* surface reaction Si2H6_ad → SiH3SiH2_ad + H_ad on Si-terminated MoSi2(112) (tetragonal phase) in the presence of 19.4 coadsorbed Mo per nm², 1.24 nm² surface supercell: optB88-vdW//rev-vdW-DF2 (remark: the same calculation in rev-vdW-DF2 missed its lab check on clean surfaces' barriers; an adsorbed state may be short-lived; a pose with a barely broken bond is lower; the surface itself rearranges; the layer rearranges into a lower form than its reference; only an estimate, as no saddle converged) activation energy of the reverse reaction from the separately adsorbed products 0.91 eV
* isolated neutral Ni–Ga atom pair, lowest-energy spin-unrestricted solution found: scalar-relativistic r²SCAN (remark: spin-contaminated, so the true ground state's may differ) net number of unpaired electrons at 1.1 Å 1
* theta-Al2O3, nearest-neighbor Si_Al–V_O pair, lowest formation energy configuration for each q: r2SCAN (remark: the supercell may bias an open shell's anisotropy; not checked against measurements) lowest principal value of the force dipole tensor at defect charge q = 0 (positive when it dilates the crystal) -10.7 eV, P_2 (q = 0), elastic dipole tensor eigenvalue with P_1 ≤ P_2 ≤ P_3 (positive for expansion) -2.9 eV, largest principal value of the elastic dipole tensor in charge state 0 (positive for lattice expansion) 2.0 eV
* tetragonal (P42/nmc) Hf0.5Zr0.5O2 with Lu on 12.5% of the cation sites and Ta on 12.5% of the cation sites, stress-free, one quasi-random Hf12Zr12Lu4Ta4O64 cell: PBEsol (remark: the same calculation in r2SCAN+rVV10 missed its lab check) relative energy (polar Pca2_1 phase = 0) 21.3 meV per formula unit
* aqueous conversion of [WOCl2(OH)(H2O)2] (distorted octahedral, doublet) to [WOCl2(OH)(H2O)] (square pyramidal, doublet), water in the balanced reaction taken as liquid: r²SCAN-D4/SMD//B3LYP-D4 with no outer waters (remark: not checked against measurements) standard Gibbs free energy change at 25 °C 18.2 kJ/mol
* Mg and Mo co-doped wurtzite GaN (6.25% and 2.08% of cation sites, respectively), cell and ions relaxed to zero stress, one Ga44Mg3MoN48 SQS cell, single ferroelectric domain: PBEsol (remark: not checked against measurements) elastic constant C11 322 GPa, elastic constant C12 125 GPa, elastic constant C13 93 GPa, elastic constant C33 343 GPa, elastic constant C44 85 GPa
* a-InZnO (In:Zn = 1:3), In atom (with a share of the trapped electrons; neighbours O at 2.20, 2.25, 2.26, 2.27 and 2.38 Å; nearest metal Zn at 2.72 Å; 2.13 Å from the defect) at an O vacancy holding one H (charge -1; as H on metal; the missing O was bonded to 1 In and 3 Zn; nearest metals Zn at 1.5 Å, Zn at 2.0 Å, Zn at 2.1 Å, In at 2.1 Å and In at 3.5 Å): LAK on r²SCAN geometries (remark: such values missed their lab check, which had only other elements; a learned potential made the glass; it may ionize in a larger cell; metals trap two of the electrons, and in HSE06 such forms are almost never as stable as charge +1; the sign means little, as η is near 1) ¹¹⁵In quadrupolar coupling constant C_Q 169 MHz, electric-field-gradient (EFG) asymmetry η 0.97
* 2H-WS2 (P63/mmc) with P on 2.08% of the S sites (7.7×10²⁰ cm⁻³), bulk layered crystal, periodic array of neutral dopants, at the undoped r2SCAN+rVV10 lattice, no spin-orbit coupling: TASK on r²SCAN+rVV10 geometries (remark: not checked against measurements) depth of the Fermi level below the VBM (pristine host, same hole density, compensating jellium) 0.440 eV